{"compound": "Mn3Ti2Ge", "space_group": "R-3m", "method": "r2SCAN + SOC", "titanium orbital moment m_orb for the [0.18 0.37 1] spin direction [μ_B]": -0.011, "manganese orbital moment m_orb for the [0.18 0.37 1] spin direction [μ_B]": 0.009, "Ti orbital moment for magnetization along the a axis [μ_B]": -0.013, "Mn orbital moment for magnetization along the a axis [μ_B]": 0.008}
{"compound": "NiIr4CuGa2", "space_group": "P4/mmm", "method": "r2SCAN + SOC", "orbital magnetic moment of nickel with spins along c [μ_B]": 0.040, "Ni orbital moment for magnetization along the a axis [μ_B]": 0.055, "Ir orbital moment for magnetization along the a axis [μ_B]": 0.049}
{"compound": "MnTi4N5", "space_group": "I4/mmm", "method": "r2SCAN + SOC", "orbital magnetic moment of manganese with spins along c [μ_B]": -0.007, "Mn orbital moment for magnetization along [1 −1 0] [μ_B]": 0.000}
{"compound": "HfMnRhPt", "space_group": "I-4m2", "method": "r2SCAN + SOC", "orbital magnetic moment of manganese with spins along c [μ_B]": 0.015, "orbital magnetic moment of rhodium with spins along c [μ_B]": 0.028, "orbital magnetic moment of platinum with spins along c [μ_B]": 0.030, "Mn orbital moment for magnetization along the a axis [μ_B]": 0.013}
{"compound": "AlCrB4", "space_group": "Immm", "method": "r2SCAN + SOC", "orbital magnetic moment of chromium with spins along c [μ_B]": -0.014}
{"compound": "GaCrRh2", "space_group": "I4/mmm", "method": "r2SCAN + SOC", "chromium orbital moment m_orb for the [0 1 0.10] spin direction [μ_B]": 0.018, "Cr orbital moment for magnetization along the a axis [μ_B]": 0.015}
{"compound": "K2MnS2", "space_group": "Ibam", "method": "r2SCAN + SOC", "orbital moment μL of Mn for b-axis magnetisation [μ_B]": 0.006, "Mn orbital moment for magnetization along the a axis [μ_B]": 0.006}
{"compound": "MnZrSb", "space_group": "Pnma", "method": "r2SCAN + SOC", "orbital moment μL of Mn for b-axis magnetisation [μ_B]": 0.031, "orbital magnetic moment of zirconium with spins along c [μ_B]": 0.005, "orbital magnetic moment of manganese with spins along c [μ_B]": 0.032}
{"compound": "SnPdV6", "space_group": "Pm-3", "method": "r2SCAN + SOC", "V orbital moment for magnetization along [1 −1 −1] [μ_B]": -0.017}
{"compound": "Pt2NiCo", "space_group": "Cmmm", "method": "r2SCAN + SOC", "orbital magnetic moment of nickel with spins along c [μ_B]": 0.029, "orbital magnetic moment of platinum with spins along c [μ_B]": 0.105, "Co orbital moment for magnetization along the a axis [μ_B]": 0.065, "Ni orbital moment for magnetization along the a axis [μ_B]": 0.023}
{"compound": "ScFeRu4Ga2", "space_group": "P4/mmm", "method": "r2SCAN + SOC", "orbital magnetic moment of ruthenium with spins along c [μ_B]": -0.014, "orbital moment μL of Fe for b-axis magnetisation [μ_B]": 0.056, "orbital moment μL of Ru for b-axis magnetisation [μ_B]": -0.012}
{"compound": "SnMn3Nb2", "space_group": "P6_3/mmc", "method": "r2SCAN + SOC", "orbital magnetic moment of manganese with spins along c [μ_B]": 0.004, "niobium orbital moment m_orb for the [1 0.94 0] spin direction [μ_B]": -0.007, "manganese orbital moment m_orb for the [1 0.94 0] spin direction [μ_B]": 0.008}
{"compound": "Ca2CrF6", "space_group": "P42/mnm", "method": "r2SCAN + SOC", "Cr orbital moment for magnetization along the a axis [μ_B]": -0.017}
{"compound": "eta carbide (Fe2C)", "method": "r2SCAN + SOC", "orbital magnetic moment of iron with spins along c [μ_B]": 0.045, "Fe orbital moment for magnetization along the a axis [μ_B]": 0.035}
{"compound": "Ni2Se3", "space_group": "P-31c", "method": "r2SCAN + SOC", "Se orbital moment for magnetization along [1 −1 0] [μ_B]": 0.005}
{"compound": "Cu2Pd3V", "space_group": "P4/mmm", "method": "r2SCAN + SOC", "orbital moment μL of V for b-axis magnetisation [μ_B]": 0.013, "V orbital moment for magnetization along the a axis [μ_B]": 0.009}